DFT results

With ωB97M-V/SMD//B3LYP-D4, we obtain for the Si(NH2)F2-N(SiH3)2 + N(CH3)4⁺/OH⁻ reaction in water (Si–N cleavage, silicon nitride cluster model) (3 extra explicit H2O, [preassociated etchant] = 1 M, associative mechanism) (remark: this method missed its lab check) an electronic energy change from the isolated reactants to intermediate 3 (adduct) of -94.4 kJ/mol, an electronic energy of the fourth saddle point (Si–N dissociation step) relative to the separated-reactant asymptote of -84.7 kJ/mol and an electronic energy change from the isolated reactants to the product complex of -157.3 kJ/mol.
Calculations on the aqueous reaction Si(NH2)(OH)2-NH2 + HF + H3PO4 (Si–N cleavage, silicon nitride cluster model) (3 extra explicit H2O, [preassociated etchant] = 1 M, associative mechanism) with ωB97M-V/SMD//B3LYP-D4 (remark: this method missed its lab check) yield an electronic energy change from the isolated reactants to intermediate 3 (adduct) of -177.8 kJ/mol, an electronic energy of the fourth saddle point (Si–N dissociation step) relative to the separated-reactant asymptote of -106.2 kJ/mol and an electronic energy change from the isolated reactants to the product complex of -208.8 kJ/mol.
Calculations on H2O2-mediated cleavage of the Ge–N bond in aqueous solution (O–O bond preserved, oxidised germanium nitride surface modelled as a GeF3-NHGe(OH)3 cluster) (with 3 extra explicit water molecules and 1 M etchant, via an associative route) with ωB97M-V/SMD//B3LYP-D4 (remark: this method missed its lab check) yield an electronic energy change from the isolated reactants to intermediate 3 (adduct) of -109.5 kJ/mol, an electronic energy of the fourth transition state relative to the separated reactants (Ge-O forms and H transfer) of -91.4 kJ/mol, an electronic energy ΔE of the fourth reaction intermediate (adduct) referenced to infinitely separated reactants of -121.9 kJ/mol, an E(TS5) − E(separated reactants), H transfer of -122.6 kJ/mol, an electronic energy of INT5 (adduct) relative to the isolated reactants of -129.9 kJ/mol and an electronic energy change from the isolated reactants to the product complex of -122.0 kJ/mol.
Calculations on the cleavage of the Si–O bond by HF in water for the Si(OH)2F-OSi(OH)3 cluster model of SiO2 (with 1 more explicit water and 1 M etchant, adduct-forming associative path) with ωB97M-V/SMD//B3LYP-D4 (remark: this method missed its lab check) yield an electronic energy change from the isolated reactants to intermediate 3 (adduct) of -23.9 kJ/mol, an electronic energy of the fourth saddle point (Si–O dissociation step) relative to the separated-reactant asymptote of -21.4 kJ/mol and an electronic energy change from the isolated reactants to the product complex of -43.3 kJ/mol.
Calculations on Sn-O bond breaking by HF2⁻(aq) in SnO2 modeled as a Sn(OH)3-OSn(OH)3 cluster (no added explicit waters, c(etchant) = 1 mol dm⁻³, path starting with coordination of the new group to the metal) with ωB97M-V/SMD//B3LYP-D4 (remark: this method missed its lab check; includes the metal's uptake of water; the metal may hold too few waters; with so few waters the separated reactants lie too high, so the etchant seems too reactive; forms with a further bridge, which can be much lower, were left out) yield an electronic energy of the third intermediate relative to the separated reactants, with the bond whole and a new group other than water on the metal of -163.2 kJ/mol and an electronic energy of the fourth saddle point (Sn–O dissociation step) relative to the separated-reactant asymptote of -112.1 kJ/mol.
With ωB97M-V/SMD//B3LYP-D4, we obtain for the aqueous cleavage of the Si-O bond of Si(NH2)2(OH)-OSiH3 (a cluster model of silicon oxynitride) by H2F3⁻ (3 further explicit waters, etchant at 1 mol/L, associative path) (remark: this method missed its lab check) an electronic energy change from the isolated reactants to intermediate 3 (adduct) of -192.6 kJ/mol, an electronic energy of the fourth saddle point (Si–O dissociation step) relative to the separated-reactant asymptote of -91.8 kJ/mol and an electronic energy change from the isolated reactants to the product complex of -162.7 kJ/mol.
With ωB97M-V/SMD//B3LYP-D4, we obtain for the aqueous-phase attack of the OH⁻ ion that cleaves the Si–N bond of Si(NH2)2(OH)-NHSiH3 (a cluster representing silicon nitride) (with 6 extra explicit water molecules and 1 M etchant, via an associative route) (remark: this method missed its lab check) an electronic energy change from the isolated reactants to intermediate 3 (adduct) of -74.6 kJ/mol, an electronic energy of TS4 (H transfer) relative to the separated reactants of -29.5 kJ/mol, an electronic energy ΔE of the fourth reaction intermediate (adduct) referenced to infinitely separated reactants of -49.5 kJ/mol, an electronic energy of the fifth transition state relative to the separated reactants (Si-N breaks and H transfer) of -41.3 kJ/mol and an electronic energy change from the isolated reactants to the product complex of -102.7 kJ/mol.
Calculations on O-attack of NH2OH on the Si–N bond of Si(NH2)2(OH)–NHSiH3 (Si3N4 cluster model) in aqueous solution, cleaving that bond (with 3 extra explicit water molecules and 1 M etchant, via an associative route) with ωB97M-V/SMD//B3LYP-D4 (remark: this method missed its lab check) yield an electronic energy change from the isolated reactants to intermediate 3 (adduct) of -24.4 kJ/mol.